First-principles data

## CaPdRuGe$_{2}$ (I$\bar{4}$m2, no. 119)
r2SCAN+SOC results
density of states within about 0.4 eV of the Fermi energy: 0.375 states/eV per atom

## MgLa$_{3}$O (Pm$\bar{3}$m, no. 221), neutral vacancy on the Mg sublattice (V$_{\mathrm{Mg}}$), 40-atom cell
HSE06 hybrid DFT results
density of states within about 0.4 eV of the Fermi energy: 0.749 states/eV per atom

## Mn2Fe3Ni7 (F222), Pt substituting for Ni (site 3 of 5), 4.76% Pt
r2SCAN meta-GGA results
density of states within about 0.4 eV of the Fermi energy: 0.620 states/eV per atom
DOS spin polarization near E$_{F}$: -51.03 %
cell spin magnetic moment: 62.8 μ_B
maximum site-projected spin moment: 3.623 μ_B

## Hf$_{4}$BN$_{3}$ (Pm$\bar{3}$m, no. 221)
r2SCAN+SOC results
density of states within about 0.4 eV of the Fermi energy: 0.260 states/eV per atom

## Ag$_{4}$AuSnSb$_{2}$ (P$\bar{4}$m2, no. 115)
rMS-RPBEl results
density of states within about 0.4 eV of the Fermi energy: 0.343 states/eV per atom

## ZrCu$_{4}$Zn (F$\bar{4}$3m, no. 216)
DFT (PBEsol) results
density of states within about 0.4 eV of the Fermi energy: 0.360 states/eV per atom

## LaTe$_{2}$S, neutral vacancy on the Te sublattice (V$_{\mathrm{Te}}$) in a sheet, 32-atom cell
r2SCAN+SOC results
density of states within about 0.4 eV of the Fermi energy: 0.163 states/eV per atom

## BaCu (R$\bar{3}$m, no. 166), Y substituting for Ba (Y$_{\mathrm{Ba}}$), 1 in 14
r2SCAN+SOC results
density of states within about 0.4 eV of the Fermi energy: 0.784 states/eV per atom

## Nb$_{13}$Rh$_{3}$ (Amm2, no. 38), neutral vacancy on the Nb sublattice (V$_{\mathrm{Nb}}$) (site 7 of 7), 32-atom cell
DFT (PBEsol) results
density of states within about 0.4 eV of the Fermi energy: 0.892 states/eV per atom

## BaPt$_{2}$As (Fddd, no. 70)
OFR2 results
density of states within about 0.4 eV of the Fermi energy: 0.388 states/eV per atom

## LaRuFeP$_{2}$ (I$\bar{4}$m2, no. 119), Hf substituting for La (Hf$_{\mathrm{La}}$), 1 in 5
r2SCAN meta-GGA results
density of states within about 0.4 eV of the Fermi energy: 0.497 states/eV per atom

## MgYSc$_{2}$Zn$_{4}$ (R$\bar{3}$m, no. 166), La substituting for Y (La$_{\mathrm{Y}}$), 14.3% La
HSE06 hybrid DFT results
density of states within about 0.4 eV of the Fermi energy: 0.508 states/eV per atom

## TaNb$_{2}$C$_{3}$ (C2/m, no. 12), neutral vacancy on the Nb sublattice (V$_{\mathrm{Nb}}$) (site 1 of 3), 36-atom cell
DFT (PBEsol) results
density of states within about 0.4 eV of the Fermi energy: 0.310 states/eV per atom

## Hf$_{2}$Ta$_{2}$GaSi (C2, no. 5)
DFT (PBEsol) results
density of states within about 0.4 eV of the Fermi energy: 0.466 states/eV per atom
shear modulus (VRH average): 115.2 GPa
Hill-averaged Young's modulus: 283.4 GPa
mixing enthalpy with respect to Ima2 HfTaGa and Ima2 HfTaSi: -2.673 meV atom⁻¹
Poisson's ratio from the Hill-averaged bulk and shear moduli: 0.230
longitudinal sound velocity v$_{l}$ (polycrystalline): 5.004 km s⁻¹

## Hf3O (R-3c)
DFT (PBEsol) results
density of states within about 0.4 eV of the Fermi energy: 0.453 states/eV per atom

## Hf$_{5}$C$_{3}$Sn$_{2}$ (P$\bar{1}$, no. 2)
r2SCAN meta-GGA results
density of states within about 0.4 eV of the Fermi energy: 0.261 states/eV per atom

## BaCaIr$_{2}$N$_{2}$ (P$\bar{4}$m2, no. 115), neutral vacancy on the Ba sublattice (V$_{\mathrm{Ba}}$), 24-atom cell
r2SCAN meta-GGA results
remark: doubtful
density of states within about 0.4 eV of the Fermi energy: 0.436 states/eV per atom

## Mg$_{3}$Au$_{2}$Ag$_{2}$ (C2/m, no. 12), In substituting for Mg (In$_{\mathrm{Mg}}$) (next to 2 Ag, 6 Au and 6 Mg), 1 in 12
r2SCAN meta-GGA results
density of states within about 0.4 eV of the Fermi energy: 0.264 states/eV per atom

## D024 TiPd3 (P63/mmc), Mg substituting for Ti (site 2 of 2), 1 in 12
r2SCAN+SOC results
density of states within about 0.4 eV of the Fermi energy: 0.245 states/eV per atom

## Sn$_{3}$Ge$_{2}$ (I$\bar{4}$m2, no. 119), neutral interstitial Sn (Sn$_{\mathrm{i}}$), 30-atom cell
r2SCAN+D3(BJ) results
density of states within about 0.4 eV of the Fermi energy: 0.113 states/eV per atom

## TaW$_{3}$S$_{3}$Se$_{5}$ (P3m1, no. 156)
DFT-LDA results
density of states within about 0.4 eV of the Fermi energy: 0.204 states/eV per atom

## Nb2WS6 (C2/m)
rVV10 results
density of states within about 0.4 eV of the Fermi energy: 0.362 states/eV per atom

## Ni$_{2}$AuSn$_{4}$ (C2/m, no. 12)
SOGGA11 results
density of states within about 0.4 eV of the Fermi energy: 0.365 states/eV per atom

## MgZr2 (C2/m), Sc substituting for Zr, 1 in 24
HSE06 hybrid DFT results
density of states within about 0.4 eV of the Fermi energy: 0.468 states/eV per atom

## TaNb$_{2}$CN$_{2}$ (P$\bar{6}$m2, no. 187), W substituting for Nb (W$_{\mathrm{Nb}}$) (next to 3 C and 3 N), 1 in 16
HSE06 hybrid DFT results
density of states within about 0.4 eV of the Fermi energy: 0.252 states/eV per atom

## HfZrN$_{2}$ (P$\bar{6}$m2, no. 187), Ta substituting for Hf (Ta$_{\mathrm{Hf}}$), 12.5% Ta
r2SCAN meta-GGA results
density of states within about 0.4 eV of the Fermi energy: 0.255 states/eV per atom

## Pt$_{8}$PdAl$_{2}$ (P$\bar{1}$, no. 2)
HSEsol results
density of states within about 0.4 eV of the Fermi energy: 0.505 states/eV per atom

## YSi$_{2}$ (P6/mmm, no. 191), In substituting for Y (In$_{\mathrm{Y}}$), 1 in 8
r2SCAN+SOC results
density of states within about 0.4 eV of the Fermi energy: 0.492 states/eV per atom

## AuTi4N3 (P63/mmc), Cl_{N} center (site 1 of 2), Cl doping level: 16.7%
r2SCAN meta-GGA results
density of states within about 0.4 eV of the Fermi energy: 0.557 states/eV per atom

## Ba$_{2}$IrO$_{6}$ (Fm$\bar{3}$m, no. 225), neutral vacancy on the Ba sublattice (V$_{\mathrm{Ba}}$), 72-atom cell
r2SCAN+SOC results
density of states within about 0.4 eV of the Fermi energy: 0.497 states/eV per atom

## Ba3YFe2O9 (P-3m1), neutral Ba vacancy (site 2 of 2), 30-atom cell
HSE06 hybrid DFT results
density of states within about 0.4 eV of the Fermi energy: 0.091 states/eV per atom
DOS spin polarization near E$_{F}$: -13.60 %
cell spin magnetic moment: 12 μ_B
maximum site-projected spin moment: 2.941 μ_B

## MnNiSTe (R3m), neutral Ni-on-S antisite, 28-atom cell
r2SCAN+rVV10 results
density of states within about 0.4 eV of the Fermi energy: 0.510 states/eV per atom
DOS spin polarization near E$_{F}$: 21.54 %
cell spin magnetic moment: 26.41 μ_B
maximum site-projected spin moment: 4.101 μ_B